{"compound": "low-density a-InGaZnO4 (ρ = 4.75 g/cm³)", "system": "O atom (bonded to 1 In and 2 Ga; 3.26 Å from the defect) at interstitial H (charge +1; as a hydroxyl; nearest metals Ga at 2.6 Å, In at 2.8 Å, Ga at 2.9 Å, Zn at 3.0 Å and Zn at 3.4 Å)", "method": "LAK on r²SCAN geometries", "remark": "such values missed their lab check; a learned potential made the glass", "oxygen-17 quadrupolar coupling C_Q [MHz]": -5.06}